Computed values

Formula, Case, Method, Remark, log10 of the ratio of the uptake rate on W(110) to that on Si3N4 at 150 °C
adsorbate-free W(110) against non-crystalline Si3N4 with 4.3 NH2 and 4.3 NH per square nanometre, "initial uptake of tricarbonyl(cycloheptatriene)molybdenum after the inhibitor trimethoxy(propyl)silane (100 Pa; a layer with a one-molecule gap in each cell wherever it stays), p_precursor = 10 Pa", transition-state theory on r2SCAN+rVV10 (no better than guessing on published processes), "this method missed its lab check on sticking probabilities; first steps on ideal surfaces, not a film's selectivity; one patch of a glass that a learned potential made; the slab has a lower form; this approach missed its lab check on selectivity", 13.5